DFT results

At the PBE0@PBE level, In2GaAlAs3P (Cm) (+2.4% biaxial strain in the (001) plane, other dimensions held) shows a calculated band-gap energy of 1.5 eV.